According to HSEsol, a (11-20) slab of Mg<sub>2</sub>HgZnTe<sub>4</sub> (P3m1, trigonal) (t<sub>film</sub> = 4.5 Å) has a calculated E<sub>g</sub> of 3.11 eV. According to GGA-PBEsol, a (010) slab of IrSnTe<sub>4</sub> (C2/m, monoclinic) (t<sub>film</sub> = 6.1 Å) has a calculated E<sub>g</sub> of 0.00 eV. According to PET-MAD-S 1.6 (machine-learned potential), KLiCu<sub>2</sub>Br<sub>4</sub> (I222, orthorhombic) has a Hill shear modulus of 5.68 GPa, a VRH Young's modulus of 14.80 GPa, a Poisson's ratio (Hill) of 0.303, a polycrystalline longitudinal sound velocity of 2.336 km s⁻¹, a polycrystalline shear wave velocity of 1.242 km s⁻¹ and a θ<sub>D</sub> from the mean sound velocity of 136.4 K. According to HSE06 hybrid DFT, a neutral Hf vacancy in Cs<sub>2</sub>Ag<sub>2</sub>HfSe<sub>4</sub> (C222, orthorhombic) (supercell of 36 atoms) has a calculated widest gap in the density of states around E<sub>F</sub> of 1.699 eV, a calculated energy gap between occupied and unoccupied states of 0.647 eV, a net spin magnetisation per cell of 2 μB and a largest local spin magnetic moment μ<sub>spin</sub> of 0.277 μB. According to r2SCAN meta-GGA, a (100) slab of double perovskite Sr<sub>2</sub>IrCuO<sub>6</sub> (t<sub>film</sub> = 10.6 Å) (remark: not the ground state) has an ionization potential of 5.15 eV. According to r2SCAN meta-GGA, a neutral Pd vacancy (12-fold site) in CaPd3Ge2 (P63/mmc) (36-atom cell) has an average displacement of first-nearest-neighbor atoms away from the defect site of -0.031 Å and a largest atomic shift in the host crystal of 0.237 Å. According to GGA-PBEsol, Sc substituting for Pt in Pt2B (P63/mmc) (1 in 16) has an energy of substitution of -2.22 eV. According to MACE-MPA-0 (machine-learned potential), La<sub>4</sub>NP<sub>2</sub>Sb (Cmcm, orthorhombic) has a compression modulus of 59 GPa. According to HSE06 hybrid DFT, a neutral Mo vacancy (site 1 of 3) in WMo<sub>3</sub>C<sub>2</sub> (P2, monoclinic) (supercell of 24 atoms) has an electronic density of states near the Fermi level (within about 0.4 eV) of 0.401 states/eV per atom. According to GGA-PBEsol, Sn incorporated on the Sc sublattice in YScAl<sub>2</sub>N<sub>4</sub> (P2/m, monoclinic) (substituted fraction x = 1/4) has an energy of substitution of 5.18 eV. At the PET-OMAD-S (machine-learned potential) level, a neutral In vacancy (next to 9 Ag and 3 In) in Ag<sub>5</sub>In<sub>4</sub> (P-1, triclinic) (supercell of 36 atoms, under indium-rich conditions) (remark: doubtful) shows an energy of formation of 0.59 eV. At the GGA-PBEsol level, Cd<sub>3</sub>HgSn<sub>2</sub>Si<sub>2</sub>P<sub>8</sub> (C2, monoclinic) shows an enthalpy of mixing ΔH<sub>mix</sub> from the Ama2 end members Hg<sub>2</sub>SnSiP<sub>4</sub> and Cd<sub>2</sub>SnSiP<sub>4</sub> of 0.578 meV/atom. At the HSEsol level, a (101) slab of CaLa<sub>2</sub>Cu<sub>2</sub>O<sub>6</sub> (I4/mmm, tetragonal) (t<sub>film</sub> = 3.7 Å) shows a calculated E<sub>g</sub> of 0.00 eV. According to GGA-PBEsol, neutral interstitial Li in NaAlP<sub>2</sub>S<sub>6</sub> (Fdd2, orthorhombic) (vs. pure elements, 40 atoms/cell) has an energy of formation of -0.47 eV. According to MS-PBEl, anti-CdI2-type tantalum hemicarbide has a calculated E<sub>g</sub> of 0.00 eV. As measured, Ta2C (P-3m1) has a band gap of 0 eV (a metal, no gap). According to HSE06 hybrid DFT, a two-dimensional (2D) nanosheet of HfZrS<sub>2</sub>Se<sub>2</sub> (remark: doubtful) has an electron affinity of 4.84 eV. According to WC, SnGeSi<sub>2</sub>O<sub>8</sub> (Pm, monoclinic) has a calculated widest gap in the density of states around E<sub>F</sub> of 2.359 eV and a calculated energy gap between occupied and unoccupied states of 2.359 eV. At the PET-OMat-S (machine-learned potential) level, a (11-20) slab of Fe<sub>2</sub>CoNi<sub>4</sub> (R3m, rhombohedral) (t<sub>film</sub> = 6.2 Å) shows a surface energy σ of 2.38 J m⁻². According to optB88-vdW, Ti<sub>2</sub>Ir<sub>6</sub>B (Fm-3m, cubic) has an electronic density of states near the Fermi level (within about 0.4 eV) of 0.405 states/eV per atom. According to GGA-PBEsol, Zr incorporated on the Ta sublattice in TaRu<sub>3</sub>Al<sub>2</sub> (P4/mmm, tetragonal) (substituted fraction x = 1/4) has an electronic density of states near the Fermi level (within about 0.4 eV) of 0.474 states/eV per atom. At the GGA-PBEsol level, a neutral Ge vacancy in Ni5GeAs (P4/mmm) (28-atom cell, from the pure elements) shows an energy of formation of 2.96 eV. At the MEAM (force field) level, PdNi<sub>3</sub> (R-3m, rhombohedral) shows an elastic stiffness coefficient c<sub>44</sub> of 66.44 GPa, a Poisson's ratio (Hill) of 0.321, a polycrystalline longitudinal sound velocity of 5.463 km s⁻¹, a polycrystalline shear wave velocity of 2.804 km s⁻¹ and a θ<sub>D</sub> from the mean sound velocity of 406.9 K. At the WC level, Nb incorporated on the Zr sublattice (site 1 of 4) in Zr<sub>5</sub>Te<sub>6</sub> (P-3m1, trigonal) (substituted fraction x = 1/15) shows an electronic density of states near the Fermi level (within about 0.4 eV) of 0.669 states/eV per atom. At the HSE06 hybrid DFT level, a (010) slab of W<sub>6</sub>Mo (Fmmm, orthorhombic) (t<sub>film</sub> = 8.9 Å) shows a calculated E<sub>g</sub> of 0.00 eV.